Computed values

RbLiGa₂S₄ in I-4 was studied in PBEsol, where its shear modulus (Hill average) equals 13.39 GPa, its Young's modulus (Hill average) equals 35.31 GPa, its elastic constant C11 equals 66.34 GPa, its elastic constant C12 equals 26.80 GPa and its elastic constant C13 equals 25.05 GPa.
Within MACE-MPA-0 (machine-learned potential), NaMgRhH₆ in F-43m is found to have a shear modulus (Hill average) of 31.19 GPa, a Young's modulus (Hill average) of 78.00 GPa, an elastic constant C11 of 93.15 GPa, an elastic constant C12 of 31.54 GPa, an elastic constant C44 of 31.45 GPa and a Poisson's ratio (Hill average) of 0.250.
Within PBEsol, Na₂TiWN₄ in I-4 is found to have a shear modulus (Hill average) of 35.73 GPa, a Young's modulus (Hill average) of 91.77 GPa, an elastic constant C11 of 125.1 GPa, an elastic constant C12 of 35.33 GPa, an elastic constant C13 of 56.43 GPa and an elastic constant C33 of 92.32 GPa.
GeBiSe3 in P-31m was studied in rVV10, where its shear modulus (Hill average) equals 13.70 GPa, its Young's modulus (Hill average) equals 35.56 GPa, its elastic constant C11 equals 69.16 GPa, its elastic constant C12 equals 25.88 GPa, its elastic constant C13 equals 15.06 GPa and its elastic constant C33 equals 33.93 GPa.
Within PET-OMAD-S (machine-learned potential), MgZnGaAl2 in I4mm is found to have a shear modulus (Hill average) of 24.30 GPa, a Young's modulus (Hill average) of 64.64 GPa, an elastic constant C11 of 90.18 GPa, an elastic constant C12 of 54.79 GPa, an elastic constant C13 of 36.81 GPa and an elastic constant C33 of 137.3 GPa.
Within rVV10, Sn2GeS5Se in P3m1 is found to have a shear modulus (Hill average) of 18.72 GPa, a Young's modulus (Hill average) of 48.04 GPa, an elastic constant C11 of 107.9 GPa, an elastic constant C12 of 37.75 GPa, an elastic constant C13 of 18.17 GPa and an elastic constant C33 of 32.75 GPa.
Within PET-OMat-S (machine-learned potential), PbSn₂HgTe₄ in P2/m is found to have a shear modulus (Hill average) of 13.00 GPa, a Young's modulus (Hill average) of 35.06 GPa, a Poisson's ratio (Hill average) of 0.349, a longitudinal speed of sound in a polycrystal of 2.756 km/s, a transverse speed of sound in a polycrystal of 1.328 km/s and an elastic Debye temperature of 139.2 K.
Al4NAs2P in R3m was studied in PET-OMat-S (machine-learned potential), where its shear modulus (Hill average) equals 31.66 GPa, its Young's modulus (Hill average) equals 84.11 GPa, its elastic constant C11 equals 114.3 GPa, its elastic constant C12 equals 71.97 GPa, its elastic constant C13 equals 45.80 GPa and its elastic constant C33 equals 184.9 GPa.
Within Stillinger-Weber (force field), Zn3S2Te in I-4m2 is found to have a shear modulus (Hill average) of 29.04 GPa, a Young's modulus (Hill average) of 78.64 GPa, an elastic constant C11 of 167.5 GPa, an elastic constant C12 of 62.29 GPa, an elastic constant C13 of 68.27 GPa and an elastic constant C33 of 100.4 GPa.
NiAgZn₅ in P4/mmm was studied in MACE-MPA-0 (machine-learned potential), where its shear modulus (Hill average) equals 17.34 GPa, its Young's modulus (Hill average) equals 48.61 GPa, its elastic constant C11 equals 124.3 GPa, its elastic constant C12 equals 40.25 GPa, its elastic constant C13 equals 80.30 GPa and its elastic constant C33 equals 95.87 GPa.
Within SevenNet-0 (machine-learned potential), Ca2ZnIn3 in Cm is found to have a shear modulus (Hill average) of 9.32 GPa, a Young's modulus (Hill average) of 25.84 GPa, a Poisson's ratio (Hill average) of 0.387, a longitudinal speed of sound in a polycrystal of 3.096 km/s, a transverse speed of sound in a polycrystal of 1.331 km/s and an elastic Debye temperature of 151.5 K.
Within SevenNet-l3i5+D3(BJ) (machine-learned potential), K₃RbBeAs₂ in R3m is found to have a shear modulus (Hill average) of 8.25 GPa, a Young's modulus (Hill average) of 21.27 GPa, an elastic constant C11 of 31.23 GPa, an elastic constant C12 of 12.69 GPa, an elastic constant C13 of 7.01 GPa and an elastic constant C33 of 35.80 GPa.
Cd5ZnS4Te2 in Cm was studied in Stillinger-Weber (force field), where its shear modulus (Hill average) equals 33.24 GPa, its Young's modulus (Hill average) equals 84.02 GPa, its highest zone-centre vibration of the computed cell equals 406.6 cm⁻¹, its Poisson's ratio (Hill average) equals 0.264, its longitudinal speed of sound in a polycrystal equals 4.457 km/s and its transverse speed of sound in a polycrystal equals 2.524 km/s.
Within MACE-MPA-0 (machine-learned potential), ScMnFe₃Co in R3m is found to have a shear modulus (Hill average) of 60.92 GPa, a Young's modulus (Hill average) of 157.3 GPa, a highest zone-centre vibration of the computed cell of 287.8 cm⁻¹, an energy of mixing from ScMnFe4 and ScMnCo4 in the F-43m structure of -1.340 meV/atom, a Poisson's ratio (Hill average) of 0.291 and a longitudinal speed of sound in a polycrystal of 5.551 km/s.
Cu₂AlTlSe₄ in I-4 was studied in PBEsol, where its shear modulus (Hill average) equals 23.08 GPa, its Young's modulus (Hill average) equals 61.77 GPa, its elastic constant C11 equals 82.80 GPa, its elastic constant C12 equals 54.36 GPa, its elastic constant C13 equals 54.14 GPa and its elastic constant C33 equals 81.40 GPa.
Within rVV10, LiSeO3F in C2/m is found to have a shear modulus (Hill average) of 6.79 GPa, a Young's modulus (Hill average) of 18.08 GPa and a Poisson's ratio (Hill average) of 0.331.
Ta₃WMo₂ in P4/mmm was studied in MACE-MPA-0 (machine-learned potential), where its shear modulus (Hill average) equals 82.84 GPa, its Young's modulus (Hill average) equals 226.3 GPa, its elastic constant C11 equals 470.1 GPa, its elastic constant C12 equals 184.6 GPa, its elastic constant C13 equals 186.3 GPa and its elastic constant C33 equals 471.1 GPa.
BaLaCuO4 in I4mm was studied in MACE-MPA-0 (machine-learned potential), where its shear modulus (Hill average) equals 46.11 GPa, its Young's modulus (Hill average) equals 118.1 GPa, its elastic constant C11 equals 190.8 GPa, its elastic constant C12 equals 61.03 GPa, its elastic constant C13 equals 68.61 GPa and its elastic constant C33 equals 87.90 GPa.
Within PBEsol, La₂CdPbO₄Br₂ in Amm2 is found to have a shear modulus (Hill average) of 10.09 GPa, a Young's modulus (Hill average) of 27.08 GPa, a highest zone-centre vibration of the computed cell of 548.2 cm⁻¹, an energy of mixing from LaPbO2Br and LaCdO2Br in the I4mm structure of -2.668 meV/atom, a Poisson's ratio (Hill average) of 0.342 and a longitudinal speed of sound in a polycrystal of 2.558 km/s.
MgCd3S3Se in Cm was studied in PET-OMAD-S (machine-learned potential), where its shear modulus (Hill average) equals 15.48 GPa, its Young's modulus (Hill average) equals 42.55 GPa, its Poisson's ratio (Hill average) equals 0.375, its longitudinal speed of sound in a polycrystal equals 4.162 km/s, its transverse speed of sound in a polycrystal equals 1.863 km/s and its elastic Debye temperature equals 214.0 K.
Within MACE-MPA-0 (machine-learned potential), NbRu₃RhAl₃ in Amm2 is found to have a shear modulus (Hill average) of 117.4 GPa, a Young's modulus (Hill average) of 300.9 GPa, a Poisson's ratio (Hill average) of 0.282, a longitudinal speed of sound in a polycrystal of 6.774 km/s, a transverse speed of sound in a polycrystal of 3.732 km/s and an elastic Debye temperature of 510.3 K.
Within PET-OMAD-S (machine-learned potential), K₃InCl₆ in R-3 is found to have a shear modulus (Hill average) of 5.68 GPa, a Young's modulus (Hill average) of 15.25 GPa, an elastic constant C11 of 27.76 GPa, an elastic constant C12 of 15.62 GPa, an elastic constant C13 of 10.35 GPa and an elastic constant C33 of 20.86 GPa.
Al₅N₂P₂As in Imm2 was studied in MACE-MPA-0 (machine-learned potential) (remark: doubtful: it relaxed to a cell whose proportions differ from the given one's by over 8%), where its shear modulus (Hill average) equals 39.58 GPa, its Young's modulus (Hill average) equals 105.6 GPa, its Poisson's ratio (Hill average) equals 0.334, its Vickers hardness (empirical estimate) equals 5.977 GPa, its longitudinal speed of sound in a polycrystal equals 7.233 km/s and its transverse speed of sound in a polycrystal equals 3.609 km/s.
BaCuAl2 in R-3m was studied in PET-OMat-S (machine-learned potential), where its shear modulus (Hill average) equals 28.13 GPa, its Young's modulus (Hill average) equals 69.65 GPa, its elastic constant C11 equals 115.5 GPa, its elastic constant C12 equals 30.91 GPa, its elastic constant C13 equals 14.22 GPa and its elastic constant C33 equals 67.81 GPa.